Q: What does DFT-r2SCAN give for UB2 (#191) (remark: the magnetic order is undecided)?
A: The net moment is 0.40 μB per atom.

In experiments on GeAs (tetragonal high-pressure phase (distorted NaCl), quenched, I4mm), the density is 6.1 g/cm³ (X-ray density).
Task: estimate the DFT-r2SCAN result for GeAs (#83) (spin-restricted).
Answer: density 3.71 g/cm³ and cohesive energy 3.40 eV/atom

Q: What does r2SCAN+rVV10, from the optical spectrum give for Sr7LaBi6Br2 (#225)?
A: The plasma energy of the free electrons is 2.26 eV.

Q: What does r2SCANh give for NaTiOF3 (#14)?
A: The energy of formation is -3.44 eV per atom.

Q: What does DFT-r2SCAN give for Tl3IO6 (#146)?
A: The density is 7.45 g/cm³, the energy above competing phases is 62 meV/atom and the cohesive energy is 3.08 eV/atom.

Task: estimate the DFT-r2SCAN result for the (100) surface of RuOs2Al2Ge3 (P-4n2).
Answer: surface energy 2.19 J/m²

Q: What does DFT-r2SCAN give for the (111) surface of NaBi2Sb3O11 (Pn-3)?
A: The surface energy is 1.28 J/m².

Q: What does DFT-HSE06 give for Pb2ZnO3 (#36)?
A: The net moment is 0.00 μB per atom.